Calculated properties

gaseous GaH2(NiPr2), name: (diisopropylamido)dihydridogallium by ωB97X-D3(BJ) => distance from the gallium centre to a ligand hydrogen atom 1.562 Å, Ga–N distance 1.819 Å, ∠H–Ga–H 124 deg, smallest ∠(H–Ga–N) 115 deg, θ_max(H–Ga–N) 120 deg
clean W(110) surface, inhibitor layer of ethanethiol (bound by EtSH → C2H5S* + ½ H2), surface cell area 1.48 nm² by rev-vdW-DF2//r2SCAN+rVV10 (remark: r2SCAN+rVV10 missed its lab check on layers' densities and losses; the full layer's count is a toss-up) => saturation density of molecules, until sites are exhausted or further molecules bind over 2.0 eV more weakly than the first 6.1 molecules per nm²
W_2 on bare CoSi₂(111) terminated by a Si-Co-Si trilayer by r2SCAN+rVV10 (remark: this method missed its lab check; reactions weren't searched for, so a lower one may exist) => energy of the surface-bond-breaking configuration relative to the lowest-energy intact configuration -1.50 eV
the reaction Mo((CH3)3CN)(N(CH3)2)* → Mo((CH3)3CN)* + N(CH3)2* on Si-terminated Mo5Si3(110) by harmonic transition-state theory on rev-vdW-DF2 (remark: this method missed its lab check on barriers; a ligand is bound by another atom than usual; the barrier may be too low, as DFT didn't follow the whole path) => log10 kf(200 °C) in s⁻¹ 3.8, log10 kf(300 °C) in s⁻¹ 5.6, log10 kf(400 °C) in s⁻¹ 6.9
bare Ag(111) surface, ordered monolayer of the thiol C12H10S (R-SH → RS* + ½ H2, R = biphenyl-4-yl) by optB88-vdW on rev-vdW-DF2 geometries (remark: this kind of calculation missed its lab check; without the metal adatoms that real thiolates bind) => surface density that minimises the energy per adsorbed molecule (3.47, 3.97 and 4.63 compared) 3.47 molecules/nm²
reaction SiClF₂* → SiClF* + F* on Ru/Si-terminated CsCl-type RuSi(110) by harmonic transition-state theory on RPBE//rev-vdW-DF2 => log10 kf(200 °C) in s⁻¹ -0.2, log10 kf(300 °C) in s⁻¹ 2.0, log10 kf(400 °C) in s⁻¹ 3.6, log10 of the backward rate constant in site⁻¹ s⁻¹ at 300 °C and unit coverages 7.2
isolated slab with 5 metal-atom layers built from bulk ferroelectric Pca21 Hf₀.₅Zr₀.₅O₂ in the (111) orientation, polarization along the c axis, alternating Hf/Zr layers, OH⁻ added to the positive side and H⁺ to the negative side, 1 of each per 45 Å² surface cell by one-shot HSE06 on r2SCAN+rVV10 orbitals and geometries (remark: this method missed its lab check; sensitive to the arrangement of H; the k-mesh can miss a band edge) => IP (bulk VBM, P⁺ surface) 7.72 eV, bulk-referenced ionization potential of the negatively polarized surface 7.17 eV
WC (space group P6̄m2, #187), B randomly substituted for C, 2.9 defects per 100 lattice sites, i.e. 6% of the C sublattice by r2SCAN on PBEsol geometries => approx. W share of PDOS(EF) 84 %, approx. C share of PDOS(EF) 14 %, approx. B share of PDOS(EF) 2 %
pristine Cu₂O(111), ordered monolayer of the phosphonic acid C6H7O3P (R-PO(OH)2 → RPO3H* + H*, R = phenyl, H* on a surface anion), coverage 3.23 molecules nm⁻², 1 per surface cell by rev-vdW-DF2 (remark: this kind of calculation missed its lab check; such changes were mostly too negative; a non-stoichiometric surface may be more stable; includes a rearrangement of the surface) => change in work function after coating, taken as the vacuum-level step with band bending neglected -1.02 eV
4H-SiC (P63mc) doped with 7.6×10²⁰ cm⁻³ Te (1.56% of the Si sublattice), ordered array of neutral impurities on hexagonal (h) sites, 4 nearest-neighbor C, pure host's r2SCAN lattice, local symmetry 3m, spin-orbit coupling neglected by LAK on r2SCAN geometries (remark: not checked against measurements; another form is close in energy, and other methods may prefer it; one dopant per cell can't show mixed charge states) => no. of free carriers per dopant (host conduction or valence band) 0.00
amorphous oxide of In and Zn in the atomic ratio 2:1, O atom (bonded to 3 In and 1 Zn; 3.30 Å from the defect) at interstitial H (charge -1; as H on metal; nearest metals In at 1.8 Å, In at 2.1 Å, In at 2.7 Å, Zn at 3.1 Å and Zn at 3.4 Å) by LAK on r2SCAN geometries (remark: such values missed their lab check; a learned potential made the glass; usually not the lowest form at this charge) => ¹⁷O C_Q -1.20 MHz
the reaction AlF* + H* → Al* + HF* on Al-terminated RuAl(100) by rev-vdW-DF2 (remark: this method missed its lab check; a lower path, on which other bonds change too, may exist; a lower minimum lies just before the saddle) => energy barrier measured from the isolated adsorbed reactants 2.42 eV
amorphous SiO₂ surface bearing 4.1 OH groups per nm², reaction O-H* + (O)2SiH(NMe2)* → (O)3SiH* + HNMe2 (later ligand exchange; following O-H* + SiH(NMe2)3 → O-SiH(NMe2)2* + HNMe2 and then O-H* + O-SiH(NMe2)2* → (O)2SiH(NMe2)* + HNMe2; the grafted Si is bonded to two O of the surface), 1.45 nm² supercell by RPBE//r2SCAN+rVV10 (remark: r2SCAN+rVV10 missed its lab check on barriers; may be largely strain; one patch of a glass that a learned potential made) => Ea 0.80 eV, Eb,rev referenced to the adsorbed products 0.32 eV, overall activation energy, largest rise from any state to a later one, with desorption included 1.42 eV
amorphous In2O3, In atom (bonded to 5 O; 3.17 Å from the defect) at interstitial H (charge -1; as a hydroxyl; nearest metals In at 2.5 Å, In at 2.5 Å, In at 2.6 Å, In at 2.8 Å and In at 2.8 Å) by LAK on r2SCAN geometries (remark: such values missed their lab check, which had only other elements; a learned potential made the glass; it may ionize in a larger cell; metals trap two of the electrons, and in HSE06 such forms are almost never as stable as charge +1; includes a lasting rearrangement of the glass) => indium-115 quadrupolar coupling C_Q 152 MHz
monoclinic HfO2 (space group P21/c), Li on Hf's site, net spin 0 μB at charge -1 and 1 μB at charge -2, in a metastable form at charge -2 by r²SCAN (remark: one charge is never the lowest (negative U); the carrier changes its orbital on the way; one vibration describes it poorly; from an extrapolated curve; such barriers missed their lab check, and real ones can be far lower) => classical barrier for electron capture at charge state -1 (configuration-coordinate diagram) 0.01 eV, nonradiative electron capture barrier in the Marcus approximation, charge state -1 before capture 0.02 eV
intralayer interstitial Ga_i in unsupported monolayer GaTe by dielectric-dependent range-separated hybrid r2SCAN (remark: such values missed their lab check) => charge-state transition level (-/+) referenced to the VBM 1.73 eV, charge-state transition level (-/+) under the CBM 1.10 eV, ε(+1/-1) vs. vacuum -4.35 eV